DFT results

| compound | space group | method | result |
|---|---|---|---|
| Nb$_{14}$RhSn | Cmmm | DFT-r2SCAN | average atomic basin volume of niobium from Bader analysis 17.5 Å³; average atomic basin volume of rhodium from Bader analysis 20.6 Å³; average atomic basin volume of tin from Bader analysis 21.6 Å³ |
| Nb$_{2}$Co$_{4}$P$_{3}$ | P-62m | DFT-r2SCAN | average atomic basin volume of niobium from Bader analysis 12.7 Å³; average atomic basin volume of cobalt from Bader analysis 10.4 Å³; average atomic basin volume of phosphorus from Bader analysis 13.8 Å³ |